Simulation summary

When the reaction Al* + 3 F* + 3 Hacac(g) → Al vacancy + Al(acac)3(g) + 3 HF(g) at a top Al atom (originally bonded to 3 F and 3 O) on fluorinated α-Al2O3(0001) with 10.2×10¹⁴ F/cm² (surface: rebuilt, cell area: 1.37 nm²) is calculated with ωB97M-V//r2SCAN+rVV10 (remark: r2SCAN+rVV10 missed its lab check on which materials etch; the starting site has a lower form; the surface has many rebuilt forms, and lower ones may exist), the ΔE_rxn per atom removed (overall reaction) is 3.24 eV.

We ran HSE06-D3(BJ)//r2SCAN+rVV10 on the reaction Hf* + 4 F* + 4 Hhfac(g) → Hf vacancy + Hf(hfac)4(g) + 4 HF(g) at a top Hf atom (originally bonded to 6 F) on HfF4(100) slab (cell area 1.52 nm²) (remark: r2SCAN+rVV10 missed its lab check on which materials etch) and found that its ΔE_rxn per atom removed (overall reaction) is 2.70 eV.

When the reaction Al* + 3 F* + 3 SiBr4(g) → Al vacancy + AlBr3(g) + 3 SiFBr3(g) at a top Al atom (originally bonded to 5 F) on non-crystalline AlF3 (cell area 1.39 nm²) is calculated with ωB97M-V//r2SCAN+rVV10 (remark: r2SCAN+rVV10 missed its lab check on which materials etch; one site of one small amorphous model), the ΔE_rxn per atom removed (overall reaction) is 3.25 eV.

When the reaction Hf* + 4 F* + 4 HCOOH(g) → Hf vacancy + Hf(HCOO)4(g) + 4 HF(g) at a top Hf atom (originally bonded to 5 F and 1 O) on amorphous HfO2 with 6.7×10¹⁴ F atoms/cm² (cell area 1.19 nm²) is calculated with r2SCAN+rVV10 (remark: this method missed its lab check on which materials etch; one patch of a glass that a learned potential made; the surface is metastable, as it has a lower form), the ΔE_rxn per atom removed (overall reaction) is 4.90 eV.

When the reaction Zr* + 4 F* + CO(g) → Zr vacancy + ZrF4(CO)(g) at a top Zr atom (originally bonded to 6 F) on β-ZrF4 (-111) surface (cell area 1.80 nm²) is calculated with rev-vdW-DF2//r2SCAN+rVV10 (remark: not checked against measurements), the ΔE_rxn per atom removed (overall reaction) is 1.75 eV.